First-principles data

1. silver hexafluoroaluminate [Fm-3m]: r2SCAN energy of formation -2.17 eV per atom
2. V4CH3 [R-3m]: r2SCAN field gradient Vzz (C) 0.38 ×10²¹ V/m², field gradient's asymmetry (C) 0.00
3. Fr4PoS [P4/mmm]: HSE06 theoretical band gap 1.84 eV
4. ordered Cs0.5Na0.5MgP [P4mm]: r2SCAN+rVV10 distance to the next valence band 0.00 eV
5. CaPd3Zn2 [P6/mmm]: r2SCAN nearest neighbours (Pd–Zn) 2.54 Å, nearest neighbours (Ca–Zn) 3.22 Å
6. V3WRu2 [Cmmm]: r2SCAN wavelength (dip in reflectance) 660 nm, reflectance (dip in reflectance) 60 %
7. ordered Rb1.5K0.5SeO3 [P-3m1]: HSE06 theoretical least direct gap 5.86 eV, theoretical band gap with spin-orbit coupling 5.65 eV
8. BaAuAlGe2 [I4mm]: r2SCAN wavelength (dip in reflectance) 410 nm, reflectance (dip in reflectance) 46 %
9. PbYb2Se4 [Pnma]: r2SCAN+rVV10 states at the Fermi level 0.70 per eV per atom
10. orthorhombic silver rhodanide: r2SCAN electron density of states mass 0.86 m_e, effective density of conduction states at 300 K 2e+19 per cm³, distance to the next conduction band 0.36 eV, hole mass 1.4 m_e, hole density of states mass 2.1 m_e, effective density of valence states at 300 K 7.8e+19 per cm³
11. ordered Hf0.5Zr0.5Cu [P4/mmm]: r2SCAN states at the Fermi level 0.62 per eV per atom
12. Y2Sc2BCl5 [C2/m]: r2SCAN energy of formation -1.92 eV per atom
13. RbCo2ScCl8 [C2/m]: r2SCAN+U+rVV10 hole mass (at 20° from the normal to the bc plane) 7.7 m_e, hole mass (along b) 10 m_e, hole mass (at 20° from c) 29 m_e
14. HfNb(PO4)3 [R3c]: r2SCAN volume 14.8 Å³ per atom
15. Y2Pt5B [Cm]: r2SCAN plasma frequency 3.62 eV, rms Fermi velocity 6.52 ×10⁵ m/s, resistivity times mean free path 26.4 ×10⁻¹⁶ Ω m², lowest plasma frequency 2.90 eV, highest plasma frequency 3.98 eV, resistivity times mean free path along best axis 22.6 ×10⁻¹⁶ Ω m²
16. BaLaSe2 [R-3m]: r2SCAN+rVV10 permittivity at 633 nm (ε1) 1.1, permittivity at 633 nm (ε2) 2.0
17. Rb3TmY2Se6 [C2/m]: HSE06 (remark: 4f levels left out) theoretical band gap 2.76 eV
18. Sr5IrSnN2 [P4/mmm]: r2SCAN+rVV10 mean Bader charge (Sr) 1.32 e, mean Bader charge (Ir) -0.80 e, mean Bader charge (Sn) -2.55 e, mean Bader charge (N) -1.62 e
19. ordered Ta0.5Nb0.5FeB [Amm2]: r2SCAN volume 11.5 Å³ per atom
20. TiTaC2 [P4/mmm]: r2SCAN reflectance (450 nm) 37 %, reflectance (550 nm) 32 %, reflectance (633 nm) 32 %, reflectance (650 nm) 33 %
21. dipotassium dodecafluorododecaborate [C2/c]: r2SCAN shear modulus 8.7 GPa, Young's modulus 22.1 GPa, Poisson ratio 0.27, density 2.18 g/cm³, hydrostatic bulk modulus 15.3 GPa, universal anisotropy index 0.91
22. Au2CuAl [Cm]: r2SCAN electrons per atom (filled shells, Au 5d) 9.7, band centre from the Fermi level (filled shells, Au 5d) -5.31 eV, electrons per atom (filled shells, Cu 3d) 9.8, band centre from the Fermi level (filled shells, Cu 3d) -2.88 eV, electrons per atom (filled shells, Al 3p) 2.6, band centre from the Fermi level (filled shells, Al 3p) -4.55 eV
23. kagome Fe3Sn2 [R-3m]: r2SCAN theoretical band gap 0.00 eV
24. ordered Cs0.5Na0.5N2 [I41/amd]: HSE06 theoretical band gap 0.00 eV